compound & case & method & remark & isotropic ¹³C hyperfine coupling a [MHz] & axial ¹³C hyperfine coupling b (A∥ = a + 2b) [MHz] & net spin on the atom (in its Voronoi cell) [electrons] \\
\hline
3C-CSi & B_C, 3C polytype, charge +1, spin 1, about C3v symmetry, nucleus: C with 4 Si at 1.87 to 1.89 Å, 3.08 Å from the atom with the most spin, mean of 3 alike & PBEsol on HSE06 geometries & the ground state is unsure & 0.85 & 1.55 & 0.030 \\